Al2PAs (I-42d) by PBEsol+D3(BJ) (remark: doubtful) -> electron effective mass 0.31 m₀